Simulation summary

[HSE06+SOC] β-strontium disilicide, p-type transport: Seebeck coefficient at 300 K (doping 1e+18 per cm³) = -1 μV/K, Seebeck coefficient at 300 K (doping 1e+19 per cm³) = -1 μV/K, Seebeck coefficient at 300 K (doping 1e+20 per cm³) = -1 μV/K, Seebeck coefficient at 300 K (doping 1e+21 per cm³) = 0 μV/K